β-Si3N4(0001) with 6.0 F and 6.0 NH per nm², etch step (*N)2(*NH)SiF + HCl(g) → (*N)2SiClF···*NH2 (HCl adding across the Si-N back bond (to *NH)), 1.50 nm² cell
functional: RPBE//r2SCAN+rVV10
remark: r2SCAN+rVV10 missed its lab check on barriers
barrier height ΔE‡ above the adsorbed pre-reaction complex: 1.51 eV
TS energy relative to isolated reactants: 1.58 eV
E_a,rev: 0.18 eV
overall reaction barrier, taken as the greatest climb from any state to one after it: 1.58 eV